r2SCAN+SOC run on BaPt4Si4 (I4/m), (0 0 1) slab, 9.2 Å thick film finished: density of states N(E) averaged over approximately EF ± 0.2 eV = 0.333 states/eV per atom
HSE06 run on Mg4Au2Sn (R-3m) finished: density of states N(E) averaged over approximately EF ± 0.2 eV = 0.288 states/eV per atom
PBEsol run on CoCuSn4 (P4/mmm), (1 0 1) slab, 3.6 Å thick film finished: density of states N(E) averaged over approximately EF ± 0.2 eV = 0.783 states/eV per atom, spin polarisation of the electronic states near the Fermi level = -26.51 %, largest atomic spin magnetic moment = 0.630 μ_B
LDA run on La3Pt3P2 (Cmcm), (1 1 0) slab, 7.8 Å thick film finished: density of states N(E) averaged over approximately EF ± 0.2 eV = 0.667 states/eV per atom